monoclinic CrFeLi<sub>2</sub>O<sub>4</sub> (C2/m) / r²SCAN+U / formation energy -2.17 eV per atom
trigonal palladium dioxide (P-3m1) / DFT-r2SCAN / calculated band gap 1.26 eV
Zr4CuO2 (R-3m) / DFT-r2SCAN / formation energy -1.55 eV per atom
cubic rubidium aluminate (Fd-3m) / DFT-r2SCAN / electronic permittivity by r2SCAN 2.66
orthorhombic ZnAuCe (Pnma) / DFT-r2SCAN / volume 21.9 Å³ per atom
orthorhombic Ir<sub>2</sub>PrB<sub>2</sub> (Fddd), (111) slab / the study of adsorption in HSE06+D4 (starting from r²SCAN's structures) / adsorption energy of H by HSE06+D4 -0.88 eV / adsorption energy of S by HSE06+D4 -2.51 eV / adsorption energy of H less that of S by HSE06+D4 1.62 eV
triclinic La<sub>4</sub>Se<sub>7</sub>S (P1), neutral La vacancy (V<sub>La</sub>) / r²SCAN+rVV10 / change of the net moment by a vacancy 0.00 μB
monoclinic Al<sub>2</sub>Cu<sub>2</sub>TeS<sub>3</sub> (C2) / the study of doping limits (r²SCAN+rVV10, against HSE06's band edges) / n-type doping limit below the conduction-band bottom 1.06 eV / p-type doping limit above the valence-band top 0.23 eV / lower doping limit 0.23 eV
orthorhombic Mo<sub>4</sub>N<sub>3</sub> (Imm2), Cu at infinite dilution / DFT-r2SCAN / heat of solution of Cu 1.30 eV / heat of solution of Cu at saturation 1.30 eV / change of volume by one atom of Cu -1.5 Å³ / excess of the heat at saturation over that from the element 0.00 eV
tetragonal TlAg<sub>3</sub>Mg<sub>4</sub> (P4/mmm) / DFT-r2SCAN / density 6.65 g/cm³ / energy above competing phases 12 meV/atom / states at Fermi level 0.29 per eV per atom
cubic BeHg<sub>3</sub>Te<sub>4</sub> (P-43m), (100) slab / r²SCAN+rVV10 / semilocal electron affinity 4.22 eV / semilocal ionisation energy 4.90 eV
tetragonal TaNa<sub>16</sub>Rb<sub>8</sub>Sb<sub>7</sub>Se<sub>32</sub> (I-42m), (100) slab / DFT-r2SCAN / surface energy 0.26 J/m²
YPdGe (Imm2), (031) surface / DFT-r2SCAN / surface energy 1.18 J/m²
hexagonal TlY<sub>3</sub> (P6<sub>3</sub>/mmc), (10-10) slab / DFT-r2SCAN / surface energy 0.96 J/m²
tetragonal MgCu<sub>2</sub>GeTe<sub>4</sub> (I-42m) / DFT-HSE06 / calculated least direct gap 0.95 eV / calculated band gap with spin-orbit coupling 0.67 eV
cubic Al<sub>2</sub>Co (Fd-3m), (111) slab / RPA, on RPBE's structures / adsorption energy of CO in the RPA -1.29 eV